First-principles data

Cs3NaAu3 (#12); r2SCAN; bulk modulus 14 GPa
Hf2Ni (I4/mcm); r2SCAN; bulk modulus 139 GPa
MoP2O7(110) (#5); r2SCAN+U (remark: may be polar); surface energy 1.21 J/m²
La2Pd3Au4 (#69); r2SCAN; net moment 0.00 μB per atom